Calculated properties

DFT-r2SCAN run on rhombohedral BeOsB₃ (No. 160) finished: formation energy per atom = 0.10 eV atom⁻¹
DFT-r2SCAN run on tetragonal IrLaBH (No. 129) finished: formation energy per atom = -0.76 eV atom⁻¹
DFT-r2SCAN run on La4Cr3Os3O18 (Cm) finished: formation energy per atom = -2.43 eV atom⁻¹
DFT-r2SCAN run on rhombohedral Sn₂In₂Ag₂Cs (No. 166) finished: formation energy per atom = -0.09 eV atom⁻¹
DFT-r2SCAN run on orthorhombic Na₂O₂ (No. 71) finished: formation energy per atom = -1.19 eV atom⁻¹; vs measured: Na2O2 (P-62m): formation enthalpy = -510.9 kJ/mol (298 K)
r2SCAN+U run on trigonal MnMgTeO₆ (No. 149) finished: formation energy per atom = -1.88 eV atom⁻¹
vdW-DF-cx run on orthorhombic PtK₂Se₂ (No. 71) finished: formation energy per atom = -0.91 eV atom⁻¹
DFT-r2SCAN run on monoclinic Lu₃LaO₆ (No. 11) finished: formation energy per atom = -3.75 eV atom⁻¹
DFT-r2SCAN run on Rb2TiH6 (P-6m2) finished: formation energy per atom = -0.10 eV atom⁻¹
r2SCAN+U run on monoclinic Mo₄Fe₃CoO₁₆ (No. 8) finished: formation energy per atom = -1.82 eV atom⁻¹
r2SCAN+rVV10 run on BaPb2Cl6 (P3) finished: formation energy per atom = -1.97 eV atom⁻¹
DFT-r2SCAN run on cubic AuLi₂Ge (No. 216) finished: formation energy per atom = -0.50 eV atom⁻¹
optB86b-vdW run on TaNbSe (P4/nmm) finished: formation energy per atom = -0.54 eV atom⁻¹
DFT-r2SCAN run on monoclinic Mo₃Mg₂F₁₅ (No. 10) finished: formation energy per atom = -2.96 eV atom⁻¹
DFT-r2SCAN run on monoclinic PbB₆O₄N₄ (No. 5) finished: formation energy per atom = -1.76 eV atom⁻¹
DFT-r2SCAN run on monoclinic Au₃NaSe₂ (No. 12) finished: formation energy per atom = -0.39 eV atom⁻¹